Computed values

| crystal | system | theory | magnetic-ion PDOS normalized to the total DOS at the poorer DMFT gap edge (0 when the gap is absent or determined by a wide band) [%] |
|---|---|---|---|
| D03 Fe<sub>3</sub>Si | double counting: fixed, kelvin: 600 | r2SCAN+DMFT at 600 K with a fixed double counting | 0.00 |